Calculated properties

[r²SCAN] diamond cubic Si [Fd-3m], Cd substituting for Si, 1 in 54 (remark: doubtful): substitution energy = 2.32 eV
[HSE06] Pd2Si [P31m], In substituting for Pd (11-fold site), 1 in 18 (remark: doubtful: it includes the strain energy of another functional's geometry): substitution energy = 1.74 eV
[LDA] TiSnS2Se2 [Cm, monoclinic], P atom occupying a S lattice site (P_S) (site 3 of 3), 1/12 substitution (remark: doubtful: it includes the strain energy of another functional's geometry): substitution energy = 1.82 eV
[PET-OMat-S (machine-learned potential)] TiV3In2C2 [P3m1, trigonal], Ta atom occupying a Ti lattice site (Ta_Ti), 1/4 substitution: substitution energy = 0.56 eV